HSE06 gives Ag on Si's site in amorphous SiO2 (remark: this method failed its lab check; a learned potential made the glass; HSE06 spreads holes too much in silica) a standard deviation of the (0/-1) charge transition level above the VBM across sites of 0.62 eV and a standard deviation of the (-1/-2) charge transition level above the VBM across sites of 0.46 eV.

HSE06 predicts that Ru at an interstitial site (Ru_i) in a-InGaZnO4 (remark: this method failed its lab check; a learned potential made the glass; often metastable) has a standard deviation of the (+2/+1) charge transition level above the VBM across sites of 0.12 eV, a standard deviation of the (+1/0) charge transition level above the VBM across sites of 0.44 eV and a standard deviation of the (+2/0) charge transition level above the VBM across sites of 0.18 eV.